| crystal | space group | system | method | remark | result |
|---|---|---|---|---|---|
| Sc₃Co₂Zn₃ | No. 157 | - | r2SCAN-L | - | density of states within about 0.4 eV of the Fermi level 0.809 states/eV per atom |
| Cd3Hg2ZnTe6 | P1 | neutral F interstitial, 36-atom cell | DFT (PBEsol) | - | largest shift of a host atom 0.337 Å |
| ordered Hf₀.₆Ti₀.₄N | No. 139 | (110) surface, film 8.8 angstroms in thickness | HSE06 hybrid DFT | - | theoretical band gap 0.0 eV |
| SrGaN | P4/nmm | (100) surface, 7.5 Å film | r2SCAN meta-GGA | - | mean distance to the nearest neighbour 2.034 Å; distance between the film's outermost nuclei 5.914 Å; shortest distance between two atoms 1.795 Å |
| Fe₁₁Si | No. 65 | (010) surface, film 17.7 angstroms in thickness | rMS-RPBEl | doubtful: it includes the strain energy of another functional's geometry | surface energy 2.7 J/m² |
| ZrTi₅N | No. 8 | - | r2SCAN meta-GGA | - | mean distance from Zr to its nearest neighbour 2.226 Å; mean distance from Ti to its nearest neighbour 2.084 Å |
| Ti₃Mo₂Pt | No. 65 | (010) surface, film 13.2 angstroms in thickness | HSE06 hybrid DFT | - | density of states within about 0.2 eV of the Fermi level 0.740 states/eV per atom |
| SbTeCl | No. 156 | isolated sheet, 2 layers thick | LDA+SOC | - | electron effective mass 0.18 electron masses |
| β-Ti3Au | Pm-3n | Ni substituting for Ti, 1 in 24 | r2SCAN+rVV10 | doubtful: it includes the strain energy of another functional's geometry | substitution energy 0.4 eV |
| HfTi2Sb | Cmcm | (001) surface, 5.9 Å film | r2SCAN meta-GGA | - | density of states within about 0.2 eV of the Fermi level 1.351 states/eV per atom |
| SrNi₄O₈ | No. 166 | substitutional Ge impurity at the O site (site 2 of 2), substituted fraction x = 1/16 | DFT (PBEsol) | doubtful: the cell isn't fully relaxed | density of states within about 0.4 eV of the Fermi level 0.453 states/eV per atom; spin polarisation near the Fermi level 58.86 %; net spin moment of the cell 2.01 μB; largest spin moment on one atom 0.727 μB |
| Y₂ScN₃ | No. 36 | neutral interstitial H atom, 36-atom host supercell, chemical potentials taken from the elemental phases | HSE06 hybrid DFT | doubtful: it includes the strain energy of another functional's geometry | formation energy 1.1 eV |
| ThIrSi3 | I4mm | neutral Si-on-Ir antisite, 25-atom cell | r2SCAN meta-GGA | - | density of states within about 0.4 eV of the Fermi level 0.408 states/eV per atom |
| TaRuCu | No. 107 | - | HSE06 hybrid DFT | - | density of states within about 0.4 eV of the Fermi level 0.439 states/eV per atom |
| In4PAsSb2 | I-42m | neutral Sb vacancy, 32-atom cell | r2SCAN meta-GGA | doubtful: the moment doesn't fit the electron count, so bands are partly filled on this k-mesh | net spin moment of the cell 0.750 μB; largest spin moment on one atom 0.046 μB |
| β-TaNO | - | (110) surface, film 7.0 angstroms in thickness | HSE06 hybrid DFT | - | surface energy 1.8 J/m² |
| Ag₃Cu₂Al₃ | No. 160 | (112̄0) surface, film 7.1 angstroms in thickness | BEEF-vdW | - | work function 4.3 eV |
| La₂Pt₃InGe₄ | No. 115 | neutral La-on-Pt antisite defect (4-fold site), supercell of 30 atoms | HSE06 hybrid DFT | - | density of states within about 0.4 eV of the Fermi level 0.314 states/eV per atom |
| CsScGeBr₆ | No. 149 | - | DFT (PBEsol) | - | bulk modulus 14 GPa |
| wolframite-type indium vanadate | - | (001) surface, film 4.9 angstroms in thickness | N12 | - | electron affinity 5.5 eV |
| CoAuSn₄ | No. 123 | - | PBEsol+DMFT | - | largest lasting moment of a d shell in the paramagnet 0.156 μB; largest instantaneous moment of a d shell 1.363 μB; mass enhancement of the quasiparticles 1.198 |
| NbSnS₂Se₂ | No. 164 | substitutional In impurity at the Sn site, substituted fraction x = 1/4 | r2SCAN meta-GGA | doubtful: it includes the strain energy of another functional's geometry | substitution energy 0.0 eV |
| ScTaGa | No. 129 | - | DFT (PBEsol) | - | volume 19 Å³ per atom |
| Ti3Ru2Cu | P4/mmm | (110) surface, 8.6 Å film | HSEsol | - | density of states within about 0.2 eV of the Fermi level 0.511 states/eV per atom |
| ordered Sn₀.₃₇₅Ge₀.₆₂₅ | No. 8 | neutral vacant Sn site (site 3 of 3), 32-atom host supercell, Ge-rich regime | PET-OMat-S (machine-learned potential) | - | formation energy 2.2 eV |
| cubic titanium trialuminide | - | (111) surface, film 11.4 angstroms in thickness | HSE06 hybrid DFT | doubtful: it includes the strain energy of another functional's geometry | surface energy 1.0 J/m² |
| Ni₃SnSe₄ | No. 38 | - | r2SCAN meta-GGA | - | density of states within about 0.4 eV of the Fermi level 0.858 states/eV per atom |
| YMnC₂ | No. 194 | (112̄0) surface, film 6.7 angstroms in thickness | r2SCAN meta-GGA | - | density of states within about 0.2 eV of the Fermi level 0.287 states/eV per atom; spin polarisation near the Fermi level -27.51 %; largest spin moment on one atom 2.904 μB |
| Sc₃Cu₃SeS₅ | No. 157 | - | DFT (PBEsol) | - | hole mass (harmonic mean over directions) 0.425 m_e; shear modulus (Hill average) 38.04 GPa; Young's modulus (Hill average) 100.5 GPa; highest zone-centre vibration of the computed cell 363.1 cm⁻¹; energy of mixing from ScCuSe2 and ScCuS2 in the P3m1 structure 4.720 meV/atom; Poisson's ratio (Hill average) 0.321 |
| Ca₃AgAu₂PSb₂ | No. 38 | - | r2SCAN meta-GGA | - | formation energy -0.8 eV per atom |
| Ba2Zn | I4/mcm | - | SevenNet-l3i5 (machine-learned potential) | without LO-TO splitting | highest zone-center phonon 104 cm⁻¹ |
| YPdZn | No. 157 | - | vdW-DF-cx | - | density of states within about 0.4 eV of the Fermi level 0.651 states/eV per atom |